DFT results

According to transition-state theory on r2SCAN+rVV10 (no better than guessing on published processes), the initial uptake of bis(cyclopentadienyl)dimethylhafnium after the inhibitor aniline (100 Pa; a full layer wherever it stays) on clean W(110) vs. amorphous SiO<sub>2</sub> with 4.1 OH/nm² (precursor supplied at 10 Pa) (remark: this method missed its lab check on sticking probabilities; first steps on ideal surfaces, not a film's selectivity; one patch of a glass that a learned potential made; the slab has a lower form; this approach missed its lab check on selectivity; uptake on W(110) is rough) has an orders of magnitude by which uptake on W(110) is faster than on SiO<sub>2</sub> at 150 °C of -5.0, an orders of magnitude by which uptake on W(110) is faster than on SiO<sub>2</sub> at 250 °C of -5.5 and an orders of magnitude by which uptake on W(110) is faster than on SiO<sub>2</sub> at 350 °C of -5.6.